{"formula": "NiAs-type cobalt(II) sulfide (10-10) surface", "case": "14.3 Å thick", "xc": "PBEsol", "workfunction [eV]": 5.24, "experiment": "CoS (P63/mmc): work function = 4.21 eV (powder, UPS)"}
{"formula": "Al3CuRu (110) surface", "sg": "I4mm, #107", "case": "4.4 Å thick", "xc": "LDA", "workfunction [eV]": 4.60}
{"formula": "AuBiInNi3 (11-20) surface", "sg": "P3m1, #156", "case": "8.8 Å thick", "xc": "LDA", "workfunction [eV]": 4.69}
{"formula": "Ga2Sc2Zr", "case": "film, in (101) orientation,, thickness ≈ 12 Å, indices referred to the ordered cell", "xc": "r2SCAN", "workfunction [eV]": 3.40}